Simulation summary

Mo_1 on clean InP(110) was studied in r2SCAN+rVV10 (remark: the adatom is metastable, as it's lower once it enters or rearranges the surface; it lies within the top layers, so is no ordinary adatom; functionals disagree on its spin), where its distance to the nearest P atom (at its lowest site) equals 2.43 Å, its height above the clean surface's outermost atom (at its lowest site) equals -0.27 Å, its Bader charge (at its lowest site) equals 0.59 e and its magnitude of its Hirshfeld spin moment (at its lowest site) equals 2.80 μB.